Simulation summary

r2SCAN predicts that trigonal Ni12Zn9Sn2Ge [P-3m1] has a shear modulus G of 34 GPa and an elastic modulus of 96 GPa.
PBEsol predicts that tetragonal YPa3N4 [P4/nmm] has a shear modulus G of 100 GPa and an elastic modulus of 262 GPa.
r2SCAN gives tetragonal SmFe2Si2 [I4/mmm] a shear modulus G of 71 GPa and an elastic modulus of 180 GPa.
r2SCAN gives Mg2Co3Ni9P7 [P-6] a shear modulus G of 61 GPa and an elastic modulus of 162 GPa.
r2SCAN gives Ag2Nb2VO7F3 [P21] a shear modulus G of 20 GPa and an elastic modulus of 53 GPa.
r2SCAN predicts that tetragonal Lu2CrO6 [I-42m] has a shear modulus G of 43 GPa and an elastic modulus of 116 GPa.
r2SCAN predicts that monoclinic Nb2MnFeRuSi [P21/m] has a shear modulus G of 113 GPa and an elastic modulus of 287 GPa.
r2SCAN gives cubic Sc2Ti6N7 [P4332] a shear modulus G of 164 GPa and an elastic modulus of 397 GPa.
r2SCAN predicts that (NH4)3CsSn4F12 [P1] has a shear modulus G of 5 GPa and an elastic modulus of 14 GPa.
r2SCAN gives rhombohedral Ba2Al2GeO3 [R32] a shear modulus G of 41 GPa and an elastic modulus of 101 GPa.
r²SCAN+rVV10 gives tetragonal KMgBi [P4/nmm] a shear modulus G of 15 GPa and an elastic modulus of 37 GPa.
r2SCAN gives orthorhombic NaTlSnO4 [Pnma] a shear modulus G of 38 GPa and an elastic modulus of 101 GPa.
r²SCAN+rVV10 predicts that orthorhombic Sr3As4 [Fdd2] has a shear modulus G of 26 GPa and an elastic modulus of 65 GPa.
r2SCAN gives CsSr2LaRu4Ir4Si4As4 [P4mm] a shear modulus G of 56 GPa and an elastic modulus of 138 GPa.
r²SCAN+rVV10 gives tetragonal SrMgIr [P4/nmm] a shear modulus G of 30 GPa and an elastic modulus of 77 GPa.
r2SCAN predicts that monoclinic AgAu2Sc2InO6 [C2/m] has a shear modulus G of 40 GPa and an elastic modulus of 110 GPa.
r2SCAN predicts that triclinic MgAlBO4 [P1] has a shear modulus G of 122 GPa and an elastic modulus of 300 GPa.
r2SCAN predicts that cubic BaBe13 [Fm-3c] has a shear modulus G of 99 GPa and an elastic modulus of 217 GPa.
r²SCAN+U+rVV10 gives Cr3H3SiCO6 [P-3] a shear modulus G of 30 GPa and an elastic modulus of 73 GPa.
r2SCAN predicts that hexagonal Ca2Pd [P-62m] has a shear modulus G of 15 GPa and an elastic modulus of 41 GPa.
r²SCAN+rVV10 gives hexagonal W2Te3Se [P-6m2] a shear modulus G of 34 GPa and an elastic modulus of 81 GPa.
r2SCAN predicts that MgPt5Zn2 [I4/mmm] has a shear modulus G of 69 GPa and an elastic modulus of 187 GPa.
r2SCAN predicts that Rb3Y4Cu6O4I13 [Pmma] has a shear modulus G of 10 GPa and an elastic modulus of 25 GPa.
r2SCAN predicts that tetragonal CrFe2Pt4 [I4/mmm] has a shear modulus G of 88 GPa and an elastic modulus of 231 GPa.
r²SCAN+rVV10 predicts that tetragonal Mg8Hg3Al2Se12S2 [P-4m2] has a shear modulus G of 16 GPa and an elastic modulus of 43 GPa.
r2SCAN predicts that PdTl2 [I4/mcm] has a shear modulus G of 18 GPa and an elastic modulus of 49 GPa.
r²SCAN+rVV10 predicts that In3AlSb2As2 [C2] has a shear modulus G of 28 GPa and an elastic modulus of 72 GPa.
r²SCAN+rVV10 predicts that cubic Y3ScSb4 [Pm-3m] has a shear modulus G of 41 GPa and an elastic modulus of 101 GPa.
r²SCAN+rVV10 predicts that tetragonal LiIn2AsSe2 [I-4m2] has a shear modulus G of 19 GPa and an elastic modulus of 49 GPa.
r²SCAN+U+rVV10 predicts that rhombohedral MnAlI3 [R-3] has a shear modulus G of 7 GPa and an elastic modulus of 19 GPa.
r²SCAN+rVV10 gives trigonal AlP [P-3m1] a shear modulus G of 22 GPa and an elastic modulus of 56 GPa.
r²SCAN+rVV10 predicts that cubic AgIn5Se8 [F-43m] has a shear modulus G of 15 GPa and an elastic modulus of 43 GPa.